Calculated properties

## monoclinic V₃Sr₂O₉ (Cc, No. 9)
harmonic phonons (r²SCAN+U, with PBEsol+U's Born charges) results
lowest q = 0 optical phonon wavenumber at the r2SCAN+U level (negative for an unstable mode): 36 cm-1
ω_max(Γ) (r2SCAN+U, no LO-TO splitting): 974 cm-1
wavenumber of the softest cell-doubling mode from r²SCAN+U (negative when imaginary): 14 cm-1
frequency of the most unstable phonon mode from r²SCAN+U (negative, or 0 if all modes are stable): 0 cm-1
upper limit of the r²SCAN+U phonon spectrum: 979 cm-1
centroid of the r2SCAN+U phonon DOS: 375 cm-1

## orthorhombic ZrLu₂O₅ (Cmcm, No. 63)
r²SCAN results
density ρ: 7.24 g/cm³
energy above the lowest-energy combination of other phases: 37 meV/atom
cohesive energy (E_coh): 7.36 eV per atom

## monoclinic Hg₂SiF₅ (Cm, No. 8)
r²SCAN+rVV10, from the Fermi surface results
average plasma frequency: 3.49 eV

## ilmenite TiNiO₃ (R3̄, No. 148)
r²SCAN results
density ρ: 5.13 g/cm³
energy above the lowest-energy combination of other phases: -7 meV/atom
cohesive energy (E_coh): 6.05 eV per atom
expt.: density = 5 g/cm³ (hexagonal, 298 K)

## hexagonal InTe (P6₃/mmc, No. 194), temperature: 300, bands: hse06, carriers: electrons, doping: 19
AMSET without the carriers' screening of phonons (r²SCAN's bands fitted to HSE06's, with spin-orbit coupling) results
AMSET electron drift mobility at T = 300 K: 223 cm²/(V s)
AMSET electron mobility along the second-best axis at 300 K: 203 cm²/(V s)
fraction of electron scattering due to polar phonons in the pure crystal at 300 K: 96 %
1/τ_POP (electrons, pure crystal, 300 K): 27.5 per ps
μ_e (n = 10¹⁹ cm⁻³, 300 K, AMSET): 136 cm²/(V s)
electrical conductivity at an electron concentration of 10¹⁹ cm⁻³ and 300 K (AMSET): 218 S/cm

## orthorhombic SnGa₂MgN₄(110) (Pmn2₁, No. 31)
r²SCAN+rVV10 results
surface formation energy: 1.79 J/m²

## trigonal Zn₂MgP₂ (P3̄m1, No. 164)
an optimally tuned hybrid (PBE-based) results
tuned short-range exact-exchange admixture: 21.6 %
WF spread Ω for the orbital used to tune the hybrid: 3.72 Å²

## tetragonal ordered Mg₀.₅Cd₀.₅Te (I4̄2d, No. 122)
r²SCAN results
density ρ: 4.71 g/cm³
energy above the lowest-energy combination of other phases: 2 meV/atom
cohesive energy (E_coh): 2.64 eV per atom